crystal; system; functional; remark; segregation energy from a substitutional site in bulk NiSi (negative if bound) (most stable site) [eV]
Si-site S at the (101) twin boundary in NiSi (MnP structure type); one solute atom per 1.01 nm²; r²SCAN; not checked against measurements; -0.32